r2SCAN+D3(BJ) gives C₁₆H₈Br₂P₂O₂ in P2₁/c, No. 14 (remark: doubtful: the cells may differ in a second way, such as a distortion that only some of them made, so their differences needn't come from the stated change; without LO-TO splitting) a highest zone-center phonon of 3535 cm⁻¹. r2SCAN+D3(BJ) predicts that ZrTeS₄ in P2/m, No. 10 has a density of 4.053 g/cm³, a mean distance to the nearest neighbour of 2.586 Å, a lattice constant a of 5.828 Å, a lattice constant b of 3.721 Å, a lattice constant c of 6.558 Å and a β of the conventional cell of 90.52 °.